Formula; Symmetry; System; Method; Electron work function [eV]
S6Sn2V; C2/m; atomically thin sheet, 1-layer slab; r2SCAN+rVV10; 6.34
CuO2Sn; P4mm; atomically thin sheet, 3-layer; PBE+D3(BJ); 5.12